{"compound": "Ti₄C₃N", "space_group": "Pm3̄m", "method": "GGA-PBEsol", "bulk modulus [GPa]": 276}
{"compound": "K3CaNi2F9", "space_group": "P4/mmm", "method": "PBE+U", "a-axis length [angstrom]": 4.236, "lattice parameter c [angstrom]": 12.50}
{"compound": "alumina", "space_group": "Cmc2₁", "method": "GW (G0W0@PBE)", "computed minimum direct band gap [eV]": 7.091, "expt.": "Al2O3 (sapphire, R-3c): band gap 9.0 eV"}
{"compound": "luzonite Ga3AlAs4", "space_group": "P-43m", "system": "+1.2% biaxial strain in the (001) plane", "method": "r²SCAN", "CBM effective mass [m_e]": 0.07}